bare W(110), reaction Hf(OtBu)4 → C16H35HfO4* + H* (by C-H scission; Hf(OtBu)4 = tetrakis(tert-butoxo)hafnium) at a full inhibitor layer of bis(dimethylamino)dimethylsilane (bound by SiMe2(NMe2)2 → SiC4H12N* + C2H6N*; 1.3 per nm²), less one molecule per cell,, 1.48 nm² cell, gas at 10 Pa | transition-state theory on optB88-vdW//r2SCAN+rVV10 (remark: not checked against measurements; crowded by its periodic images; with estimated vibrations) | activation energy for reaction out of the adsorbed state from the Arrhenius equation at 250 °C: 0.87 eV | log10 of the first-order rate constant for reaction of the adsorbed species, in s⁻¹, at 250 °C: 4.7
bare Ru(0001), reaction Ru(tmm)(CO)3 → Ru(tmm)(CO)2* + CO* (Ru(tmm)(CO)3 = tricarbonyl(trimethylenemethane)ruthenium) at a full inhibitor layer of butylphosphonic acid (bound by BuPO3H2 → PC4H10O3* + ½ H2; 5.7 per nm²), 1.57 nm² cell, gas at 10 Pa | transition-state theory on r2SCAN+rVV10 (remark: not checked against measurements; a structure isn't fully relaxed; a surface atom is drawn up, over an unknown barrier; from a constrained structure, not a true saddle; other bonds change too; the reference layer relaxed to a lower form; with estimated vibrations) | activation energy for reaction out of the adsorbed state from the Arrhenius equation at 250 °C: 6.23 eV | log10 of the first-order pre-exponential factor for reaction of the adsorbed species in s⁻¹ at 250 °C: 12.5 | log10 of the first-order rate constant for reaction of the adsorbed species, in s⁻¹, at 250 °C: -47.5 | log10 γ (γ = reaction probability per collision) at 250 °C: -61.3
β-Si<sub>3</sub>N<sub>4</sub>(0001) with 6.0 OH/nm² and 6.0 NH/nm², reaction O-H* + RuCp2 → O-Ru(C5H5)* + CpH (RuCp2 = bis(cyclopentadienyl)ruthenium), 1.50 nm² supercell, gas pressure 10 Pa | transition-state theory on optB88-vdW//r2SCAN+rVV10 (remark: r2SCAN+rVV10 missed its lab check on sticking probabilities; the slab has a lower form) | activation energy for reaction out of the adsorbed state from the Arrhenius equation at 250 °C: 1.63 eV | log10 of the first-order rate constant for reaction of the adsorbed species, in s⁻¹, at 250 °C: -3.1 | log10 of the back-reaction rate constant in s⁻¹ at 250 °C: 7.5 | log10 γ (γ = reaction probability per collision) at 250 °C: -15.5
methylated amorphous SiO2 (a model of SiOCH), with 2.8 Si-CH3 and 1.4 OH per nm², reaction OH* + CF3COOH → O2CCF3* + H2O, 1.45 nm² cell, gas at 10 Pa | transition-state theory on HSE06-D3(BJ)//r2SCAN+rVV10 (remark: r2SCAN+rVV10 missed its lab check on sticking probabilities; one patch of a glass that a learned potential made; the slab may have a lower form) | activation energy for reaction out of the adsorbed state from the Arrhenius equation at 250 °C: 1.11 eV | log10 of the first-order rate constant for reaction of the adsorbed species, in s⁻¹, at 250 °C: 1.6 | log10 of the back-reaction rate constant in s⁻¹ at 250 °C: 4.8 | log10 γ (γ = reaction probability per collision) at 250 °C: -9.2